Computed values

r²SCAN predicts that Cr1 N2 Ti1 (R-3m, no. 166) has a ρλ product along the least favorable axis of 18.6 ×10⁻¹⁶ Ω m² and a transport spin polarization of -82 %.